Simulation summary

Calculations on ZrCuSi2 (space group P4/nmm) with r2SCAN yield a shear modulus of 93 GPa and a Young modulus of 227 GPa.
With r2SCAN, we obtain for 6H-Ba<sub>3</sub>InRu<sub>2</sub>O<sub>9</sub> a shear modulus of 60 GPa and a Young modulus of 156 GPa.
With r²SCAN+U, we obtain for Y<sub>3</sub>AlO (space group Pm-3m) a shear modulus of 54 GPa and a Young modulus of 136 GPa.
Calculations on MgHgSn2P4 (space group I-4) with r2SCAN yield a shear modulus of 31 GPa and a Young modulus of 79 GPa.
With r²SCAN+U, we obtain for K<sub>2</sub>NaVOF<sub>5</sub> (space group I4mm) a shear modulus of 30 GPa and a Young modulus of 76 GPa.
Calculations on BaIrGe<sub>3</sub> (space group I4mm) with r2SCAN yield a shear modulus of 48 GPa and a Young modulus of 122 GPa.
Calculations on Fe<sub>3</sub>ZnC (space group R-3m) with r2SCAN yield a shear modulus of 93 GPa and a Young modulus of 233 GPa.
With r²SCAN+D4, we obtain for IrTe2 (space group P-3m1) a shear modulus of 26 GPa and a Young modulus of 69 GPa.
Calculations on NaInGe<sub>2</sub>O<sub>6</sub> (space group C2/c) with r²SCAN+rVV10 yield a shear modulus of 43 GPa and a Young modulus of 112 GPa.
Calculations on TaFeGe (space group Pnma) with r2SCAN yield a shear modulus of 87 GPa and a Young modulus of 225 GPa.
Calculations on anti-Th3P4-type Nd<sub>4</sub>Sb<sub>3</sub> with r²SCAN+rVV10 yield a shear modulus of 33 GPa and a Young modulus of 86 GPa.
Calculations on Sc<sub>8</sub>C<sub>3</sub>N (space group R-3m) with r2SCAN yield a shear modulus of 61 GPa and a Young modulus of 151 GPa.
With r²SCAN+rVV10, we obtain for Li4CdIn3 (space group Im-3m) a shear modulus of 23 GPa and a Young modulus of 58 GPa.
Calculations on Pr<sub>3</sub>Bi<sub>2</sub>Te (space group C2/c) with r²SCAN+rVV10 yield a shear modulus of 34 GPa and a Young modulus of 85 GPa.
With r²SCAN+rVV10, we obtain for BeSiAsP (space group Cc) a shear modulus of 70 GPa and a Young modulus of 168 GPa.
Calculations on MgBe<sub>2</sub>As<sub>2</sub> (space group P-3m1) with r2SCAN yield a shear modulus of 53 GPa and a Young modulus of 130 GPa.
Calculations on Pd<sub>2</sub>Au<sub>2</sub>Al (space group I4/mmm) with r2SCAN yield a shear modulus of 40 GPa and a Young modulus of 112 GPa.
With r2SCAN, we obtain for Ca<sub>3</sub>Ga<sub>2</sub>Sn<sub>2</sub> (space group Immm) a shear modulus of 30 GPa and a Young modulus of 74 GPa.
With r2SCAN, we obtain for Ta<sub>2</sub>NbO<sub>7</sub>F (space group Cmmm) a shear modulus of 124 GPa and a Young modulus of 320 GPa.
Calculations on ScRh<sub>6</sub>Ge<sub>4</sub> (space group P-6m2) with r2SCAN yield a shear modulus of 75 GPa and a Young modulus of 201 GPa.
Calculations on Al2WO6 (space group P42/mnm) with r2SCAN yield a shear modulus of 144 GPa and a Young modulus of 361 GPa.
Calculations on double perovskite NiMnIn<sub>2</sub>O<sub>6</sub> with r²SCAN+U yield a shear modulus of 87 GPa and a Young modulus of 227 GPa.
Calculations on YScV<sub>2</sub>O<sub>8</sub> (space group I-4m2) with r2SCAN yield a shear modulus of 54 GPa and a Young modulus of 145 GPa.
Calculations on Ag<sub>2</sub>FeSnSe<sub>4</sub> (space group I-42m) with r2SCAN yield a shear modulus of 15 GPa and a Young modulus of 41 GPa.
Calculations on CdSiAsP (space group Cc) with r2SCAN yield a shear modulus of 38 GPa and a Young modulus of 98 GPa.
With r²SCAN+rVV10, we obtain for Sc<sub>4</sub>SiTe<sub>3</sub> (space group P6<sub>3</sub>/mmc) a shear modulus of 45 GPa and a Young modulus of 111 GPa.
With r²SCAN+rVV10, we obtain for MoTe4Br (space group P-1) a shear modulus of 11 GPa and a Young modulus of 29 GPa.
Calculations on Mn<sub>2</sub>TaSe<sub>6</sub> (space group C2/m) with r2SCAN yield a shear modulus of 28 GPa and a Young modulus of 70 GPa.
Calculations on Y<sub>4</sub>Ga<sub>4</sub>O<sub>11</sub> (space group P1) with r²SCAN+rVV10 yield a shear modulus of 76 GPa and a Young modulus of 193 GPa.
Calculations on Tl<sub>2</sub>MnCl<sub>4</sub> (space group I4/mmm) with r²SCAN+rVV10 yield a shear modulus of 7 GPa and a Young modulus of 20 GPa.
Calculations on Mg<sub>5</sub>CdS<sub>6</sub> (space group P31m) with r2SCAN yield a shear modulus of 20 GPa and a Young modulus of 55 GPa.
With r2SCAN, we obtain for Mg<sub>3</sub>CdO<sub>4</sub> (space group Cm) a shear modulus of 39 GPa and a Young modulus of 104 GPa.